Simulation summary

Crystal & Symmetry & Case & Theory & Result & expt. \\
\hline
tetragonal Be1 Eu3 N2 O1 & P4/mmm, no. 123 & - & DFT (r2SCAN) & mean atomic volume 15.8 A^3/atom & - \\
tetragonal Al2 Co1 Ni2 Zn1 & P4/mmm, no. 123 & - & DFT (r2SCAN) & ρ$_{calc}$ 7.09 g/cm3; E$_{coh}$ per atom 4.26 eV per atom; density of states at the Fermi level 0.48 per eV per atom & - \\
monoclinic Ca2 O6 Ru1 Y1 & P2$_1$, no. 4 & - & DFT (r2SCAN) & ρ$_{calc}$ 4.81 g/cm3; formation energy with respect to competing phases 9 meV/atom; E$_{coh}$ per atom 5.89 eV per atom & - \\
hexagonal Cl2 Yb1 & P6$_3$mc, no. 186 & - & r2SCAN+rVV10 & magnetic moment 0.00 μB per atom & - \\
orthorhombic Fe4 Hf1 Si2 & Pnnm, no. 58 & - & DFT (r2SCAN) & bulk modulus B$_0$ 165 GPa & - \\
LaZrI6 & P2/m & - & r2SCAN+rVV10 & magnetic moment 0.00 μB per atom & - \\
trigonal Ca2 F6 Sr1 & P$\bar{3}$m1, no. 164 & - & r2SCAN0 & computed min. direct gap 10.59 eV; ρ$_{calc}$ 3.67 g/cm3; formation energy with respect to competing phases 13 meV/atom & - \\
triclinic Cr1 Fe1 O7 P1 & P1, no. 1 & element: Li & r2SCAN+U & average binding energy of interstitial Li 3.96 eV per atom; V$_{avg}$ for Li intercalation 3.96 V; volumetric strain ΔV/V$_0$ due to filling with Li -3.8 %; lithium uptake in atoms per formula unit 1; energy above competing phases after full Li insertion 41 meV/atom & - \\
Ba4Mg2Fe2O11 & Amm2 & - & DFT (r2SCAN) & largest atom-resolved magnetic moment 2.35 μ_B; magnetization 0.00 T; FM stabilisation energy against the most favourable competing order -13 meV per magnetic atom & - \\
hexagonal Br3 V1 & P6$_3$/mcm, no. 193 & - & r2SCAN+rVV10 & formation energy from the elements -1.14 eV per atom & Br3 V1 (R-3): formation enthalpy = -433.5 kJ/mol (298 K) \\
Bi(HSeO3)(SeO3) & Cmc21 & - & r2SCAN+D4 & magnetic moment 0.00 μB per atom & - \\
cubic As1 Br1 Hg3 O4 & P2$_1$3, no. 198 & - & DFT (r2SCAN) & ρ$_{calc}$ 8.79 g/cm3; formation energy with respect to competing phases -4 meV/atom; E$_{coh}$ per atom 2.70 eV per atom & - \\
tetragonal Al1 Eu2 O6 Si1 & I4/mmm, no. 139 & - & DFT (r2SCAN) & formation energy from the elements -3.27 eV per atom & - \\
orthorhombic C2 Cr1 V2 & Cmcm, no. 63 & - & DFT (r2SCAN) & formation energy from the elements -0.40 eV per atom & - \\
tetragonal Cs1 F4 Ti1 & P4/mmm, no. 123 & - & r2SCAN+rVV10 & computed min. direct gap 1.02 eV & - \\
orthorhombic B4 Li9 Rh7 & Cmmm, no. 65 & - & DFT (r2SCAN) & ρ$_{calc}$ 5.95 g/cm3; formation energy with respect to competing phases 68 meV/atom; E$_{coh}$ per atom 4.19 eV per atom; density of states at the Fermi level 0.22 per eV per atom & - \\